{"formula": "TaW₂MoN₄", "sg": "P-6m2", "case": "(11-20) surface, 5.7 Å film", "xc": "DFT (r2SCAN)", "average nearest-neighbor distance ⟨dNN⟩ [Å]": 2.050, "film thickness measured between the outermost atomic centers [Å]": 4.238, "smallest interatomic separation [Å]": 2.017}
{"formula": "RuPt₅Pd₄", "sg": "P4/mmm", "case": "(101) surface, 10.8 Å film", "xc": "DFT (r2SCAN)", "average nearest-neighbor distance ⟨dNN⟩ [Å]": 2.670, "film thickness measured between the outermost atomic centers [Å]": 10.34, "smallest interatomic separation [Å]": 2.572}
{"formula": "Ga₂Al₂BAs₅", "sg": "R3m", "case": "(11-20) surface, 7.8 Å film", "xc": "hybrid DFT (HSE06)", "average nearest-neighbor distance ⟨dNN⟩ [Å]": 2.317, "film thickness measured between the outermost atomic centers [Å]": 6.600, "smallest interatomic separation [Å]": 2.029}
{"formula": "TiNiAg", "sg": "I4mm", "case": "(110) surface, 13.4 Å film", "xc": "DFT (r2SCAN)", "average nearest-neighbor distance ⟨dNN⟩ [Å]": 2.497, "film thickness measured between the outermost atomic centers [Å]": 11.26, "smallest interatomic separation [Å]": 2.321}
{"formula": "CaIrGa₃", "sg": "I4mm", "case": "(100) surface, 8.4 Å film", "xc": "DFT (r2SCAN)", "average nearest-neighbor distance ⟨dNN⟩ [Å]": 2.580, "film thickness measured between the outermost atomic centers [Å]": 7.261, "smallest interatomic separation [Å]": 2.377}
{"formula": "Ba₄SbBr₅", "sg": "C2/m", "case": "(110) surface, 14.2 Å film", "xc": "hybrid DFT (HSE06)", "average nearest-neighbor distance ⟨dNN⟩ [Å]": 3.227, "film thickness measured between the outermost atomic centers [Å]": 13.21, "smallest interatomic separation [Å]": 3.044}
{"formula": "Hf4CN3", "sg": "P-3m1", "case": "(11-20) surface, 7.9 Å film", "xc": "DFT (r2SCAN)", "average nearest-neighbor distance ⟨dNN⟩ [Å]": 2.155, "film thickness measured between the outermost atomic centers [Å]": 6.312, "smallest interatomic separation [Å]": 2.061}
{"formula": "RuSe₂ (ruthenium diselenide)", "sg": "C2/m", "case": "ultrathin sheet, 3 layers", "xc": "HSE06+D3", "average nearest-neighbor distance ⟨dNN⟩ [Å]": 2.389, "vertical height h between the lowest and highest atoms [Å]": 15.37, "average spacing between adjacent layers [Å]": 6.035}
{"formula": "BaMgCu", "sg": "P4/nmm", "case": "(100) surface, 10.8 Å film", "xc": "DFT (r2SCAN)", "average nearest-neighbor distance ⟨dNN⟩ [Å]": 2.880, "film thickness measured between the outermost atomic centers [Å]": 8.706, "smallest interatomic separation [Å]": 2.607}
{"formula": "Ru₃Ir", "sg": "P6₃/mmc", "case": "(10-10) surface, 9.3 Å film", "xc": "DFT (r2SCAN)", "average nearest-neighbor distance ⟨dNN⟩ [Å]": 2.612, "film thickness measured between the outermost atomic centers [Å]": 7.564, "smallest interatomic separation [Å]": 2.593}
{"formula": "Au₂Al", "sg": "Cmc2₁", "case": "(110) surface, 9.6 Å film", "xc": "DFT (r2SCAN)", "average nearest-neighbor distance ⟨dNN⟩ [Å]": 2.563, "film thickness measured between the outermost atomic centers [Å]": 8.978, "smallest interatomic separation [Å]": 2.480}
{"formula": "WRhPt", "sg": "I4mm", "case": "(100) surface, 6.9 Å film", "xc": "DFT (r2SCAN)", "average nearest-neighbor distance ⟨dNN⟩ [Å]": 2.593, "film thickness measured between the outermost atomic centers [Å]": 5.638, "smallest interatomic separation [Å]": 2.547}
{"formula": "SrPo", "sg": "Fm-3m", "case": "(001) surface, 6.8 Å film", "xc": "hybrid DFT (HSE06)", "average nearest-neighbor distance ⟨dNN⟩ [Å]": 3.374, "film thickness measured between the outermost atomic centers [Å]": 3.685, "smallest interatomic separation [Å]": 3.374}
{"formula": "ScRh₂Si", "sg": "I4/mmm", "case": "(100) surface, 6.2 Å film", "xc": "DFT (r2SCAN)", "average nearest-neighbor distance ⟨dNN⟩ [Å]": 2.544, "film thickness measured between the outermost atomic centers [Å]": 4.548, "smallest interatomic separation [Å]": 2.489}
{"formula": "LaAg₂Sn₂", "sg": "I4/mmm", "case": "(100) surface, 9.0 Å film", "xc": "DFT (r2SCAN)", "average nearest-neighbor distance ⟨dNN⟩ [Å]": 2.869, "film thickness measured between the outermost atomic centers [Å]": 7.564, "smallest interatomic separation [Å]": 2.728}
{"formula": "Sr₂AgBi", "sg": "Fm-3m", "case": "(110) surface, 11.2 Å film", "xc": "DFT (r2SCAN)", "average nearest-neighbor distance ⟨dNN⟩ [Å]": 3.389, "film thickness measured between the outermost atomic centers [Å]": 8.532, "smallest interatomic separation [Å]": 3.344}
{"formula": "CoNiSi2", "sg": "Pmc21", "case": "(010) surface, 5.8 Å film", "xc": "DFT (r2SCAN)", "average nearest-neighbor distance ⟨dNN⟩ [Å]": 2.207, "film thickness measured between the outermost atomic centers [Å]": 4.784, "smallest interatomic separation [Å]": 2.179}
{"formula": "LaZn₃Al", "sg": "I4mm", "case": "(100) surface, 6.5 Å film", "xc": "DFT (r2SCAN)", "average nearest-neighbor distance ⟨dNN⟩ [Å]": 2.647, "film thickness measured between the outermost atomic centers [Å]": 4.622, "smallest interatomic separation [Å]": 2.412}
{"formula": "Zr₂CrN₃", "sg": "Immm", "case": "(001) surface, 9.3 Å film", "xc": "DFT (r2SCAN)", "average nearest-neighbor distance ⟨dNN⟩ [Å]": 2.152, "film thickness measured between the outermost atomic centers [Å]": 7.783, "smallest interatomic separation [Å]": 2.043}
{"formula": "WPt₂", "sg": "Cmcm", "case": "(001) surface, 11.3 Å film", "xc": "DFT (r2SCAN)", "average nearest-neighbor distance ⟨dNN⟩ [Å]": 2.672, "film thickness measured between the outermost atomic centers [Å]": 9.116, "smallest interatomic separation [Å]": 2.622}
{"formula": "Ni₂GaGe₂", "sg": "Pmmn", "case": "(010) surface, 8.2 Å film", "xc": "DFT (r2SCAN)", "average nearest-neighbor distance ⟨dNN⟩ [Å]": 2.416, "film thickness measured between the outermost atomic centers [Å]": 6.473, "smallest interatomic separation [Å]": 2.362}
{"formula": "Rh₂NiIn₃", "sg": "P-3m1", "case": "(10-10) surface, 7.8 Å film", "xc": "DFT (r2SCAN)", "average nearest-neighbor distance ⟨dNN⟩ [Å]": 2.614, "film thickness measured between the outermost atomic centers [Å]": 6.536, "smallest interatomic separation [Å]": 2.484}
{"formula": "Fe₇Pt₆", "sg": "R-3m", "case": "(10-11) surface, 4.1 Å film", "xc": "DFT (PBEsol)", "average nearest-neighbor distance ⟨dNN⟩ [Å]": 2.454, "film thickness measured between the outermost atomic centers [Å]": 3.294, "smallest interatomic separation [Å]": 2.327}
{"formula": "Na₂CN₂ (disodium cyanamide)", "sg": "C2/m", "case": "(010) surface, 9.9 Å film", "xc": "hybrid DFT (HSE06)", "average nearest-neighbor distance ⟨dNN⟩ [Å]": 1.691, "film thickness measured between the outermost atomic centers [Å]": 7.521, "smallest interatomic separation [Å]": 1.229}
{"formula": "YTaO₄ (yttrium tantalate)", "sg": "I4₁md", "case": "(110) surface, 7.3 Å film", "xc": "hybrid DFT (HSE06)", "average nearest-neighbor distance ⟨dNN⟩ [Å]": 1.944, "film thickness measured between the outermost atomic centers [Å]": 6.931, "smallest interatomic separation [Å]": 1.831}
{"formula": "Ag₂CuSnSe₄", "sg": "I-42m", "case": "(100) surface, 11.4 Å film", "xc": "DFT (r2SCAN)", "average nearest-neighbor distance ⟨dNN⟩ [Å]": 2.484, "film thickness measured between the outermost atomic centers [Å]": 11.39, "smallest interatomic separation [Å]": 2.392}
{"formula": "Y₂Ge₅", "sg": "Pmmn", "case": "(100) surface, 7.8 Å film", "xc": "DFT (r2SCAN)", "average nearest-neighbor distance ⟨dNN⟩ [Å]": 2.627, "film thickness measured between the outermost atomic centers [Å]": 7.409, "smallest interatomic separation [Å]": 2.467}
{"formula": "Ag₈Sb", "sg": "I4/mmm", "case": "(100) surface, 17.4 Å film", "xc": "DFT (r2SCAN)", "average nearest-neighbor distance ⟨dNN⟩ [Å]": 2.847, "film thickness measured between the outermost atomic centers [Å]": 15.83, "smallest interatomic separation [Å]": 2.784}
{"formula": "VCrFeSi", "sg": "F-43m", "case": "(110) surface, 8.0 Å film", "xc": "DFT (PBEsol)", "average nearest-neighbor distance ⟨dNN⟩ [Å]": 2.377, "film thickness measured between the outermost atomic centers [Å]": 6.158, "smallest interatomic separation [Å]": 2.328}
{"formula": "Ga₈Al₃", "sg": "C2/m", "case": "(100) surface, 8.5 Å film", "xc": "DFT (r2SCAN)", "remark": "doubtful: the cells may differ in a second way, such as a distortion that only some of them made, so their differences needn't come from the stated change", "average nearest-neighbor distance ⟨dNN⟩ [Å]": 2.662, "film thickness measured between the outermost atomic centers [Å]": 7.483, "smallest interatomic separation [Å]": 2.562}
{"formula": "Pt₅Al", "sg": "C2/m", "case": "(100) surface, 22.9 Å film", "xc": "DFT (r2SCAN)", "average nearest-neighbor distance ⟨dNN⟩ [Å]": 2.653, "film thickness measured between the outermost atomic centers [Å]": 20.78, "smallest interatomic separation [Å]": 2.588}
{"formula": "Co₂Ga₂Ge", "sg": "P-3m1", "case": "(10-10) surface, 13.7 Å film", "xc": "DFT (r2SCAN)", "average nearest-neighbor distance ⟨dNN⟩ [Å]": 2.377, "film thickness measured between the outermost atomic centers [Å]": 12.48, "smallest interatomic separation [Å]": 2.270}